low-density a-InGaZnO4 (ρ = 4.75 g/cm³), O atom (bonded to 1 In, 1 Ga and 1 Zn; 3.05 Å from the defect) at interstitial H (charge -1; as H on metal; nearest metals Zn at 1.6 Å, In at 2.5 Å, Zn at 2.7 Å, Zn at 3.0 Å and In at 3.1 Å) | LAK on r²SCAN geometries (remark: such values missed their lab check; a learned potential made the glass; usually not the lowest form at this charge; includes a lasting rearrangement of the glass) | ¹⁷O C_Q 4.06 MHz